crystal; case; functional; remark; result
Cu substituting for Mo at the (114)[1-10] symmetric tilt grain boundary in C11b MoSi2; one solute atom per 0.81 nm²; r²SCAN; "not checked against measurements; the host has moments that may be an artifact; the fracture surfaces are metastable"; "Rice-Wang change in cleavage work per impurity atom (negative when embrittling), impurity at its minimum-energy site on either cleaved surface -1.59 eV; change in the Griffith work of interfacial separation due to the solute (most stable site on either fracture surface) -0.31 J/m^2; solute segregation energy to the free surface of MoSi2, substitutional bulk reference, most favourable site on either fracture surface (negative favours segregation) -3.47 eV"
Mg at the Σ5 symmetric tilt grain boundary on the (310) plane with [001] tilt axis in fcc Ir; 1 solute atom per 0.94 nm²; r²SCAN; only its sign was checked against measurements; "effect of solute on work of separation, per solute atom, Rice-Wang (positive = cohesion-enhancing, negative = embrittling), without solute rearrangement to other surface sites -0.10 eV; change in work of separation per unit area (solute left in its as-cleaved position) -0.02 J/m^2"
Ta at the W Σ3 (112) symmetric tilt GB with [1-10] tilt axis (bcc); 1 solute atom per 0.74 nm²; RPBE; only its sign in r2SCAN was checked against measurements; Rice-Wang change in cleavage work per impurity atom (negative when embrittling), impurity at its minimum-energy site on either cleaved surface -0.12 eV
Bi at the Mo Σ3 (112) symmetric tilt GB with [1-10] tilt axis (bcc); 1 solute atom per 0.73 nm²; GGA-PBEsol; only its sign in r2SCAN was checked against measurements; effect of solute on work of separation, per solute atom, Rice-Wang (positive = cohesion-enhancing, negative = embrittling), without solute rearrangement to other surface sites -3.86 eV
zirconium solute at the Σ11[1-10](113) symmetrical tilt grain boundary in face-centered cubic rhodium; 1 solute atom per 0.84 nm²; RPBE; only its sign in r2SCAN was checked against measurements; Rice-Wang change in cleavage work per impurity atom (negative when embrittling), impurity at its minimum-energy site on either cleaved surface -0.14 eV
Ir at the coincidence-site-lattice interface Cu(111)/bcc Ta(110); A = 0.78 nm² per solute, coincidence lattice of 14:10 surface meshes, azimuthal rotation 10.2°, Ta strained by 3.1% and -2.7%; r²SCAN; "this method missed its lab check; an idealized interface, with no sites tried inside the Ta; the conductor would break within itself first"; "Rice-Wang strengthening energy per solute atom (positive = strengthening, negative = embrittling), solute remaining on the Ta surface -0.08 eV; change in work of separation per unit area (solute on the Ta fracture surface) -0.02 J/m^2"
Ru at the Mo(110)/Si-terminated 3C-SiC(111) coincidence interface; one solute per 0.84 nm² of interface, lattice-matched at 6:5 surface cells with a 19.5° twist, mismatch strain of 2.3% and 0.2% taken up by SiC; r²SCAN; "this method missed its lab check; an idealized interface, with no sites tried inside the SiC"; "Rice-Wang strengthening energy per solute atom (positive = strengthening, negative = embrittling), solute remaining on the Mo surface -0.21 eV; change in work of separation per unit area (solute on the Mo fracture surface) -0.04 J/m^2"
Ru solute atom in the Σ7 (321)/[-111] symmetric tilt GB in face-centred cubic Cu; 1 solute atom per 0.96 nm²; RPBE; only its sign in r2SCAN was checked against measurements; effect of solute on work of separation, per solute atom, Rice-Wang (positive = cohesion-enhancing, negative = embrittling), without solute rearrangement to other surface sites 0.44 eV
Ag at the coincidence interface of Mo(110) with bcc Ta(110); one solute atom per 0.63 nm², matched at 9:8 surface cells, rotated by 19.5°, Ta strained by 1.1% and 1.1%; GGA-PBEsol; "the same calculation in r2SCAN missed its lab check; an idealized interface, with no sites tried inside the Ta; an atom of the conductor has entered the other material"; Rice-Wang strengthening energy per solute atom (positive = strengthening, negative = embrittling), solute remaining on the Mo surface -2.34 eV
Sn substituting for Ir at the Σ3 (111)[1-10] symmetric tilt grain boundary in IrAl with the CsCl structure; 1 solute atom per 0.62 nm²; r²SCAN; "not checked against measurements; the fracture surfaces are metastable; the host has moments that may be an artifact"; "Rice-Wang change in cleavage work per impurity atom (negative when embrittling), impurity at its minimum-energy site on either cleaved surface -3.07 eV; change in the Griffith work of interfacial separation due to the solute (most stable site on either fracture surface) -0.79 J/m^2; solute segregation energy to the free surface of IrAl, substitutional bulk reference, most favourable site on either fracture surface (negative favours segregation) -6.27 eV"
boron solute at the Σ11[1-10](113) symmetrical tilt grain boundary in face-centered cubic silver; 1 solute atom per 0.70 nm²; r²SCAN; only its sign was checked against measurements; "Rice-Wang change in cleavage work per impurity atom (negative when embrittling), impurity at its minimum-energy site on either cleaved surface 0.29 eV; change in the Griffith work of interfacial separation due to the solute (most stable site on either fracture surface) 0.07 J/m^2"
Mn substituting for Sc at the Al3Sc(111)/Ti-terminated TiN(111) coincidence interface; one solute per 0.87 nm² of interface, lattice-matched at 1:4 surface cells with a 0° twist, mismatch strain of -3.4% and -3.4% taken up by TiN; GGA-PBEsol; "the same calculation in r2SCAN missed its lab check; an idealized interface, with no sites tried inside the TiN; the conductor would break within itself first"; Δ(2γ_int) per solute atom in the Rice-Wang model, solute on the Al3Sc fracture surface (negative = embrittling) 0.22 eV
Mo_Co substitutional defect at the coincidence interface of CoSi2(111) terminated by Si and two graphene layers; area per solute 1.10 nm², commensurate at 3:7 surface cells, twist angle of 10.9°, in-plane strains of 0.1% and 0.1% in the graphene; r2SCAN+rVV10; "the same calculation in r2SCAN missed its lab check; an idealized interface, with no sites tried inside the graphene; a lower, rearranged form isn't counted"; "Δ(2γ_int) per solute atom in the Rice-Wang model, solute on the CoSi2 fracture surface (negative = embrittling) -0.03 eV; W_sep(segregated) − W_sep(clean) per unit area, solute on the CoSi2 fracture surface 0.00 J/m^2"
substitutional Ge on the Cu site at the coincidence-site-lattice interface between Al-terminated θ-CuAl2(001) and bilayer graphene; area per solute 1.08 nm², commensurate at 3:20 surface cells, twist angle of 15°, in-plane strains of 3.5% and -0.4% in the graphene; r2SCAN+rVV10; "the same calculation in r2SCAN missed its lab check; an idealized interface, with no sites tried inside the graphene"; "Δ(2γ_int) per solute atom in the Rice-Wang model, solute on the CuAl2 fracture surface (negative = embrittling) 0.03 eV; W_sep(segregated) − W_sep(clean) per unit area, solute on the CuAl2 fracture surface 0.00 J/m^2"
Mn at the CSL interface of Ru(0001) with two graphene layers; area per solute 0.82 nm², commensurate at 13:16 surface cells, twist angle of 13.9°, in-plane strains of -1% and -1% in the graphene; rev-vdW-DF2; "the same calculation in r2SCAN missed its lab check; an idealized interface, with no sites tried inside the graphene"; Rice-Wang strengthening energy per solute atom (positive = strengthening, negative = embrittling), solute remaining on the Ru surface 0.10 eV
interstitial Cu at the Σ7 (21-30) twin boundary in WC-type TaN; one solute atom per 0.90 nm²; GGA-PBEsol; "not checked against measurements; it's nearly two separate defects in one place; the fracture surfaces are metastable; the cut leaves faces that lie above the crystal's plain ones"; Rice-Wang change in cleavage work per impurity atom (negative when embrittling), impurity at its minimum-energy site on either cleaved surface -1.88 eV